DFT results

Task: estimate the OFR2 result for α′-CoFe.
Answer: largest atomic moment 2.88 μB, magnetisation 2.41 T, size of the spin polarisation at Fermi level 54 % and lead of parallel spins over the best other order 240 meV per magnetic atom
Measurements on CoFe (Pm-3m) find an ordered moment of 2.9 μB (for Fe) and a saturation magnetisation of 2.433 T (wairauite).

Task: estimate the r2SCAN result for Mn<sub>2</sub>YGe<sub>2</sub>(001) surface (I4/mmm).
Answer: surface energy 1.22 J/m²

Task: estimate the r2SCAN result for Al<sub>2</sub>Ir<sub>3</sub>Ti(110) surface (P4/mmm).
Answer: surface energy 2.51 J/m²

Q: What does LDA give for Heusler InHfPd<sub>2</sub>?
A: The calculated band gap is 0.00 eV.
In experiments on InHfPd2 (Fm-3m), the band gap is 0 eV (Heusler, a metal, no gap).

Task: estimate the r²SCAN+U result for HfV2O6 (P42/mnm).
Answer: density 6.49 g/cm³ and energy above competing phases 51 meV/atom

Q: What does r²SCAN+U give for Cu<sub>9</sub>P<sub>8</sub>O<sub>32</sub> (P-1)?
A: The density is 3.79 g/cm³ and the energy above competing phases is 130 meV/atom.

Task: estimate the G₀W₀@r²SCAN result for Th<sub>2</sub>Se<sub>3</sub> (R-3m) (start: r²SCAN).
Answer: lifetime of electrons at 2 eV by G0W0 4.9 fs, inelastic mean free path of electrons at 2 eV by G0W0 0.3 nm and inelastic mean free path of electrons at 5 eV by G0W0 0.4 nm

Q: What does PBEsol give for CoSc<sub>2</sub>GeSi (C2/m)?
A: The density is 5.18 g/cm³, the energy above competing phases is 1 meV/atom and the states at Fermi level is 0.62 per eV per atom.

Q: What does a thermal average over PBEsol's bands (fitted to HSE06's, with spin-orbit coupling) give for 3C-GaP (carriers: holes)?
A: The holes' conductivity mass on HSE06's bands is 0.490 mₑ.

Q: What does HSE06, on the structure from r²SCAN, of the electrons alone, at long wavelengths give for BeCd<sub>3</sub>S<sub>4</sub> (I-42m)?
A: The birefringence in HSE06 is 0.018 and the refractive index in HSE06 is 2.277.

Q: What does Boltzmann equation in r²SCAN+rVV10 give for CaGa2SnAs4 (I-42m)?
A: The share of the lattice thermal conductivity that is tunnelling between modes at 300 K by the Boltzmann equation in r2SCAN is 7.30 %, the ratio of the best direction's lattice thermal conductivity to the worst's at 300 K by the Boltzmann equation in r2SCAN is 1.29, the lattice thermal conductivity in its worst direction at 300 K by the Boltzmann equation in r2SCAN is 1.89 W/(m K), the mean width of the phonons, as a share of their frequency, at 300 K by the Boltzmann equation in r2SCAN is 2.16 % and the mean lattice thermal conductivity in r2SCAN with dispersion forces at 300 K is 2.25 W/(m K).

Task: estimate the PBEsol, from the optical spectrum result for Hg<sub>2</sub>Sr<sub>5</sub> (C2/c) (wavelength: 555, thickness: 200).
Answer: plasma energy of the free electrons 1.73 eV